DFT results

scalar-relativistic r2SCAN gives an isolated Kr⁰–I⁰ atom pair (lowest electronic state found, spin-unrestricted) an expectation value of S² (2.2 Å apart) of 0.75, an expectation value of S² (2.4 Å apart) of 0.75, an expectation value of S² (2.6 Å apart) of 0.75, an expectation value of S² (2.8 Å apart) of 0.75, an expectation value of S² (3 Å apart) of 0.75 and an expectation value of S² (3.25 Å apart) of 0.75.
scalar-relativistic r2SCAN gives an isolated Nb⁰–Cd⁰ atom pair (lowest electronic state found, spin-unrestricted) an expectation value of S² (2.2 Å apart) of 8.77, an expectation value of S² (2.4 Å apart) of 8.77, an expectation value of S² (2.6 Å apart) of 8.76 and an expectation value of S² (2.8 Å apart) of 8.77.
scalar-relativistic r2SCAN predicts that an isolated Zr⁰–Ag⁰ atom pair (lowest electronic state found, spin-unrestricted) has an expectation value of S² (1.3 Å apart) of 3.77, an expectation value of S² (1.4 Å apart) of 3.77, an expectation value of S² (1.5 Å apart) of 3.77, an expectation value of S² (1.6 Å apart) of 3.76, an expectation value of S² (1.8 Å apart) of 3.76 and an expectation value of S² (2 Å apart) of 3.76.
scalar-relativistic r2SCAN gives an isolated pair of neutral Na and Ca atoms (lowest electronic state found, spin-unrestricted) an expectation value of S² (0.9 Å apart) of 0.79, an expectation value of S² (1 Å apart) of 0.80, an expectation value of S² (1.1 Å apart) of 0.80, an expectation value of S² (1.2 Å apart) of 0.80, an expectation value of S² (1.3 Å apart) of 0.81 and an expectation value of S² (1.4 Å apart) of 0.89.
scalar-relativistic r2SCAN predicts that an isolated N⁰–Co⁰ atom pair (lowest electronic state found, spin-unrestricted) has an expectation value of S² (0.125 Å apart) of 2.03, an expectation value of S² (0.15 Å apart) of 2.05, an expectation value of S² (0.2 Å apart) of 2.08, an expectation value of S² (0.25 Å apart) of 2.07, an expectation value of S² (0.3 Å apart) of 2.07 and an expectation value of S² (0.35 Å apart) of 2.06.
scalar-relativistic r2SCAN predicts that an isolated Ru⁰–Cd⁰ atom pair (lowest electronic state found, spin-unrestricted) has an expectation value of S² (1.4 Å apart) of 0.00, an expectation value of S² (1.5 Å apart) of 0.00, an expectation value of S² (1.6 Å apart) of 2.03, an expectation value of S² (1.8 Å apart) of 2.03, an expectation value of S² (2 Å apart) of 2.03 and an expectation value of S² (2.2 Å apart) of 6.04.
scalar-relativistic r2SCAN predicts that an isolated H⁰–Ti⁰ atom pair (lowest electronic state found, spin-unrestricted) has an expectation value of S² (1.2 Å apart) of 3.76, an expectation value of S² (1.3 Å apart) of 3.76 and an expectation value of S² (1.4 Å apart) of 3.76.
scalar-relativistic r2SCAN gives an isolated Ir⁰–Pt⁰ atom pair (lowest electronic state found, spin-unrestricted) an expectation value of S² (0.45 Å apart) of 0.76, an expectation value of S² (0.5 Å apart) of 0.75, an expectation value of S² (0.6 Å apart) of 0.75, an expectation value of S² (0.7 Å apart) of 1.68, an expectation value of S² (0.8 Å apart) of 3.76 and an expectation value of S² (0.9 Å apart) of 3.76.
scalar-relativistic r2SCAN gives an isolated Xe⁰–La⁰ atom pair (lowest electronic state found, spin-unrestricted) an expectation value of S² (0.35 Å apart) of 0.76, an expectation value of S² (0.4 Å apart) of 0.75, an expectation value of S² (0.45 Å apart) of 0.75, an expectation value of S² (0.5 Å apart) of 0.75, an expectation value of S² (0.6 Å apart) of 0.75 and an expectation value of S² (0.7 Å apart) of 1.76.
scalar-relativistic r2SCAN gives an isolated pair of neutral Ga and In atoms (lowest electronic state found, spin-unrestricted) an expectation value of S² (0.3 Å apart) of 2.01, an expectation value of S² (0.35 Å apart) of 1.00, an expectation value of S² (0.4 Å apart) of 0.00, an expectation value of S² (0.45 Å apart) of 0.00, an expectation value of S² (0.5 Å apart) of 0.00 and an expectation value of S² (0.6 Å apart) of 0.00.
scalar-relativistic r2SCAN predicts that an isolated pair of neutral Mn and As atoms (lowest electronic state found, spin-unrestricted) has an expectation value of S² (2 Å apart) of 6.71 and an expectation value of S² (2.2 Å apart) of 6.95.
scalar-relativistic r2SCAN gives an isolated Ge⁰–Hf⁰ atom pair (lowest electronic state found, spin-unrestricted) an expectation value of S² (0.8 Å apart) of 2.01, an expectation value of S² (0.9 Å apart) of 2.01, an expectation value of S² (1 Å apart) of 2.01, an expectation value of S² (1.1 Å apart) of 2.01, an expectation value of S² (1.2 Å apart) of 2.01 and an expectation value of S² (1.3 Å apart) of 2.01.
scalar-relativistic r2SCAN predicts that an isolated Ti⁰–Ru⁰ atom pair (lowest electronic state found, spin-unrestricted) has an expectation value of S² (1.2 Å apart) of 0.00, an expectation value of S² (1.3 Å apart) of 0.13, an expectation value of S² (1.4 Å apart) of 0.16, an expectation value of S² (1.5 Å apart) of 0.13 and an expectation value of S² (1.6 Å apart) of 0.00.
scalar-relativistic r2SCAN predicts that an isolated V⁰–Mn⁰ atom pair (lowest electronic state found, spin-unrestricted) has an expectation value of S² (1.1 Å apart) of 0.00, an expectation value of S² (1.2 Å apart) of 0.12, an expectation value of S² (1.3 Å apart) of 0.16, an expectation value of S² (1.4 Å apart) of 0.17, an expectation value of S² (1.5 Å apart) of 0.79 and an expectation value of S² (1.6 Å apart) of 1.58.
scalar-relativistic r2SCAN predicts that an isolated P⁰–Xe⁰ atom pair (lowest electronic state found, spin-unrestricted) has an expectation value of S² (3.25 Å apart) of 3.75, an expectation value of S² (3.5 Å apart) of 3.75 and an expectation value of S² (3.75 Å apart) of 3.75.
scalar-relativistic r2SCAN predicts that an isolated Br⁰–Tc⁰ atom pair (lowest electronic state found, spin-unrestricted) has an expectation value of S² (2.2 Å apart) of 6.02.
scalar-relativistic r2SCAN predicts that an isolated Al⁰–Zn⁰ atom pair (lowest electronic state found, spin-unrestricted) has an expectation value of S² (0.2 Å apart) of 0.75, an expectation value of S² (0.25 Å apart) of 0.76, an expectation value of S² (0.3 Å apart) of 0.76, an expectation value of S² (0.35 Å apart) of 0.76, an expectation value of S² (0.4 Å apart) of 0.75 and an expectation value of S² (0.45 Å apart) of 0.76.
scalar-relativistic r2SCAN gives an isolated pair of neutral Mn and Zn atoms (lowest electronic state found, spin-unrestricted) an expectation value of S² (2 Å apart) of 9.03, an expectation value of S² (2.2 Å apart) of 9.07, an expectation value of S² (2.4 Å apart) of 8.79, an expectation value of S² (2.6 Å apart) of 8.78 and an expectation value of S² (2.8 Å apart) of 8.79.
scalar-relativistic r2SCAN gives an isolated Cu⁰–Sn⁰ atom pair (lowest electronic state found, spin-unrestricted) an expectation value of S² (1.3 Å apart) of 3.76, an expectation value of S² (1.4 Å apart) of 3.76, an expectation value of S² (1.5 Å apart) of 3.76, an expectation value of S² (1.6 Å apart) of 0.76, an expectation value of S² (1.8 Å apart) of 0.76 and an expectation value of S² (2 Å apart) of 0.76.
scalar-relativistic r2SCAN predicts that an isolated Ga⁰–Lu⁰ atom pair (lowest electronic state found, spin-unrestricted) has an expectation value of S² (2.4 Å apart) of 2.18.
scalar-relativistic r2SCAN gives an isolated Ne⁰–Pt⁰ atom pair (lowest electronic state found, spin-unrestricted) an expectation value of S² (1.2 Å apart) of 0.00, an expectation value of S² (1.3 Å apart) of 0.00, an expectation value of S² (1.4 Å apart) of 0.00, an expectation value of S² (1.5 Å apart) of 0.00, an expectation value of S² (1.6 Å apart) of 0.00 and an expectation value of S² (1.8 Å apart) of 0.00.
scalar-relativistic r2SCAN gives an isolated pair of neutral Ar and Tc atoms (lowest electronic state found, spin-unrestricted) an expectation value of S² (0.25 Å apart) of 3.82, an expectation value of S² (0.3 Å apart) of 8.75, an expectation value of S² (0.35 Å apart) of 3.80, an expectation value of S² (0.4 Å apart) of 3.75, an expectation value of S² (0.45 Å apart) of 0.79 and an expectation value of S² (0.5 Å apart) of 0.76.
scalar-relativistic r2SCAN predicts that an isolated pair of neutral He and Ru atoms (lowest electronic state found, spin-unrestricted) has an expectation value of S² (2.2 Å apart) of 6.00, an expectation value of S² (2.4 Å apart) of 6.00, an expectation value of S² (2.6 Å apart) of 6.00, an expectation value of S² (2.8 Å apart) of 6.00 and an expectation value of S² (3 Å apart) of 6.00.
scalar-relativistic r2SCAN predicts that an isolated Fe⁰–Y⁰ atom pair (lowest electronic state found, spin-unrestricted) has an expectation value of S² (0.25 Å apart) of 0.76, an expectation value of S² (0.3 Å apart) of 0.76, an expectation value of S² (0.35 Å apart) of 3.76, an expectation value of S² (0.4 Å apart) of 3.76, an expectation value of S² (0.45 Å apart) of 3.75 and an expectation value of S² (0.5 Å apart) of 0.85.